crystal  case  method  remark  Ir 4f7/2 binding energy (referenced to the Fermi level, calibrated to one measured line) [eV]  ΔE_B(Ir 4f7/2) relative to the substrate line [eV]
Ir(111) with one fcc-bound O atom per four top-layer Ir atoms (2×2 periodicity)  surface Ir atom (bonded to H and 9 Ir; 1.2 Å below the adsorbate-free surface's top heavy atom) beside intact adsorbed SiMe3(NHSiMe3), surface concentration Γ = 0.98 nm⁻²  PBEsol ΔSCF on r2SCAN+rVV10 geometries  its lab check passed, but had no case like this  60.31  -0.49